First-principles data

MgZn2SSe2 in P3m1 | HSEsol | theoretical lowest direct band-gap energy E_dir 2.434 eV
Cd4ZnS4Se in Imm2 | GGA-PBEsol | theoretical lowest direct band-gap energy E_dir 0.922 eV
SnZnO2 in P-1 | HSE | theoretical lowest direct band-gap energy E_dir 2.588 eV
GaAl3BAs5 in R3m | HSEsol | theoretical lowest direct band-gap energy E_dir 0.860 eV | hole conductivity effective mass (directional harmonic mean) 0.209 m_e
SrGaTaO5 in C2/c | HSE | theoretical lowest direct band-gap energy E_dir 5.346 eV
Ag2HgBr4 in I-42m | GGA-PBEsol | theoretical lowest direct band-gap energy E_dir 0.959 eV
Cu2HgGeSSe3 in Cm, (010) surface, d_slab = 12.1 Å | HSE | theoretical lowest direct band-gap energy E_dir 1.245 eV
RbLi2InCl6 in R-3 | HSEsol+SOC | theoretical lowest direct band-gap energy E_dir 5.343 eV | hole conductivity effective mass (directional harmonic mean) 1.614 m_e
SrS3, (100) surface slab, about 13 Å thick, with oxygen in place of the outermost sulfur | r²SCAN (remark: doubtful: the cells may differ in a second way, such as a distortion that only some of them made, so their differences needn't come from the stated change) | theoretical lowest direct band-gap energy E_dir 2.053 eV
BiInO3 in R3c, (11-20) surface, d_slab = 8.8 Å | HSE | theoretical lowest direct band-gap energy E_dir 3.708 eV
SnO2 in Pnma, (001) surface, d_slab = 5.6 Å | r2SCAN+D3(BJ) | theoretical lowest direct band-gap energy E_dir 2.141 eV [experiment: bulk SnO2 (P42/mnm): band gap = 3.47 eV (298 K)]
HgTlCl, (100) surface slab, film thickness ~9 Å, plane indexed on the ordered lattice, F replacing the outermost Cl atoms | LDA | theoretical lowest direct band-gap energy E_dir 1.923 eV
MgBiO3 in R-3, (11-20) surface, d_slab = 5.6 Å | r2SCAN+D3(BJ)-ATM | theoretical lowest direct band-gap energy E_dir 1.694 eV
TlF in Pmmn | MS1 | theoretical lowest direct band-gap energy E_dir 3.751 eV
Cs2K2HgSb2 in R-3m | HSE | theoretical lowest direct band-gap energy E_dir 1.434 eV | hole conductivity effective mass (directional harmonic mean) 1.184 m_e
KLiS in P63/mmc | r2SCAN+D3(BJ)-ATM | theoretical lowest direct band-gap energy E_dir 3.464 eV
AlIn2Se3 in P1, atomically thin sheet, 2 monolayers | rev-vdW-DF2 | theoretical lowest direct band-gap energy E_dir 1.401 eV
trirutile MgBi2O6, (001) surface, d_slab = 4.9 Å | HISS+SOC | theoretical lowest direct band-gap energy E_dir 3.567 eV [experiment: MgBi2O6 (P42/mnm): band gap = 1.8 eV (approximate, n-type conducting)]
CdHgSSe in P3m1, (11-20) surface, d_slab = 10.6 Å | GGA-PBEsol | theoretical lowest direct band-gap energy E_dir 0.959 eV
Sn2PtS6 in C2/m | optB88-vdW | theoretical lowest direct band-gap energy E_dir 1.507 eV
CsKPdH4 in I-4m2 | HISS+SOC | theoretical lowest direct band-gap energy E_dir 4.140 eV
CsPdCl3 in Ibam, (010) surface, d_slab = 13.6 Å | HSE | theoretical lowest direct band-gap energy E_dir 3.246 eV
Pb2CdSe2Te in P-3m1, (11-20) surface, d_slab = 8.6 Å | HSE | theoretical lowest direct band-gap energy E_dir 2.127 eV
anticotunnite Li2O, (001) surface, d_slab = 14.6 Å | HSE12s | theoretical lowest direct band-gap energy E_dir 4.060 eV